{"formula": "ZrNi4Au", "sg": "F-43m", "xc": "r2SCAN", "V/N [Å^3/atom]": 13.0}
{"formula": "calcium yttrium aluminate", "sg": "I4mm", "xc": "r2SCAN", "heat of formation [eV/atom]": -3.51}
{"formula": "skutterudite cobalt triantimonide (301) surface", "case": "non-spin-polarized", "xc": "r2SCAN", "remark": "may be polar", "γ_surf [J/m^2]": 1.04}
{"formula": "4H(a)-tantalum(IV) selenide", "measured": "density 8.665 g/cm³ (4Ha)", "xc": "r2SCAN+rVV10", "crystal density [g/cm³]": 8.42, "energy relative to competing phases [meV/atom]": -68, "DOS(EF) [per eV per atom]": 0.45}
{"formula": "ditantalum silicide (011) surface", "sg": "Fddd", "xc": "r2SCAN", "work function Φ [eV]": 3.99}
{"formula": "In7RhSe20", "sg": "P1", "case": "(100) surface", "xc": "r2SCAN+rVV10", "γ_surf [J/m^2]": 0.25}
{"formula": "Sr3GaP3", "sg": "Cmce", "case": "face: (2 0 1)", "xc": "r2SCAN+rVV10, with faces that a learned potential relaxed and DFT didn't", "formation energy of a 5 nm nanoparticle from MLIP-relaxed slabs (no DFT relaxation) [eV/atom]": -1.044}
{"formula": "Ag2MgGeTe4", "sg": "I-42m", "xc": "r2SCAN+rVV10", "V/N [Å^3/atom]": 31.4}
{"formula": "Zn2WO4", "sg": "C2/c", "case": "P_O center", "xc": "r2SCAN, against HSE06's band edges", "EC − ED [eV]": 1.10, "acceptor ionization energy ΔEA from the valence band edge [eV]": 0.77, "deepest defect level measured from the nearest band edge [eV]": 0.77, "defect PL peak position [eV]": 0.17, "classical carrier capture barrier ΔEb [eV]": 0.01}
{"formula": "titanium monosulphide", "sg": "P-6m2", "measured": "TiS (rhombohedral, high temperature form): density 4.5 g/cm³", "xc": "r2SCAN", "crystal density [g/cm³]": 4.47, "energy relative to competing phases [meV/atom]": -125, "cohesive energy [eV/atom]": 5.45, "DOS(EF) [per eV per atom]": 0.15}
{"formula": "Ti6Ga2C (001) surface", "sg": "P4/mmm", "xc": "the study of adsorption in HSE06+D4 (starting from r2SCAN's structures)", "hydrogen adsorption energy E_ads at the HSE06-D4 level [eV]": -1.33}
{"formula": "As2Te2Se", "sg": "R-3m", "case": "interstitial Cu", "xc": "the study of a defect (r2SCAN+rVV10, against HSE06's band edges)", "defect formation energy for a midgap Fermi level, minimized over the allowed atomic chemical potentials [eV]": 0.92, "interstitial formation energy at mid-gap (elemental reference) [eV]": 0.68}